First-principles data

crystal, space group, case, method, result
hexagonal ditungsten trinitride (W2N3), #194, at a pressure of 1.5 GPa, HSE03, D(E) averaged from about 0.2 eV below to about 0.2 eV above EF 0.297 states/eV per atom
hexagonal TaSn, #194, -, PBEsol, D(E) averaged from about 0.2 eV below to about 0.2 eV above EF 1.114 states/eV per atom
Ta2Nb2VN5, P-6m2, +3% biaxial strain in the (0001) plane, WC, D(E) averaged from about 0.2 eV below to about 0.2 eV above EF 0.139 states/eV per atom
1T-ZrTe2, P-3m1, -1% uniaxial strain along [11-20], v2-sregTM, D(E) averaged from about 0.2 eV below to about 0.2 eV above EF 0.281 states/eV per atom; mean Fermi speed 4.163 10⁵ m/s